Computed values

diamond cubic Si in Fd-3m, Ag on Si's site, charge -2, spin 1/2, about C1 symmetry, nucleus: Si with 4 Si at 2.34 to 2.37 Å, 5.92 Å from the atom with the most spin / hybrid DFT (HSE06) (remark: the isotropic part lacks core polarization) / ²⁹Si a_iso: -16.6 MHz / silicon-29 dipolar hyperfine coupling constant (A∥ − A_iso)/2: -2.56 MHz